Co2Ni7 [#162] by hybrid DFT (HSE06) (remark: doubtful: it includes the strain energy of another functional's geometry) => formation energy -0.1 eV/atom
CoMo2Rh5 [#38] by DFT-PBEsol => formation energy -0.2 eV/atom
FeSiU [#62] by MACE-MPA-0 (machine-learned potential) => formation energy -0.5 eV/atom
Al4Ge2LaNi [#166] by DFT-PBEsol => formation energy -0.5 eV/atom
Al3Cu2IrY3 [#189] by hybrid DFT (HSE06) (remark: doubtful: it includes the strain energy of another functional's geometry) => formation energy -0.7 eV/atom
Cu2HfMg2O8Si [#12] by MACE-MPA-0 (machine-learned potential) => formation energy -2.3 eV/atom
monoclinic VTe2 [C2/m], sheet, 1 layer by DFT (LDA) (remark: doubtful: it includes the strain energy of another functional's geometry) => formation energy -0.1 eV/atom
Al3Au8 [#167] by r²SCAN+SOC (remark: doubtful: it includes the strain energy of another functional's geometry) => formation energy -0.3 eV/atom
zirconium(IV) molybdate (ZrMo2O8) [#12] by DFT-PBEsol => formation energy -2.4 eV/atom
Ti2Ge [P4/nmm] by TM (remark: doubtful: it includes the strain energy of another functional's geometry) => formation energy -0.7 eV/atom
CoIrZr2 [#63] by MACE-MPA-0 (machine-learned potential) => formation energy -0.6 eV/atom
ordered Sn0.2Ge0.8S0.6Te0.4 [#160] by DFT-PBEsol => formation energy -0.2 eV/atom
Cu2PSe4 [#121] by r²SCAN+SOC (remark: doubtful: it includes the strain energy of another functional's geometry) => formation energy -0.2 eV/atom
AgAu2CuSn2 [#67] by r²SCAN+D3(BJ)+SOC (remark: doubtful: it includes the strain energy of another functional's geometry) => formation energy 0.0 eV/atom
GePtS [#29] by DFT-PBEsol => formation energy -0.7 eV/atom
CrB-type nickel monoboride by r²SCAN+rVV10 (remark: doubtful: it includes the strain energy of another functional's geometry) => formation energy -0.3 eV/atom; vs experiment: formation enthalpy -46.4 kJ/mol (orthorhombic, 298 K)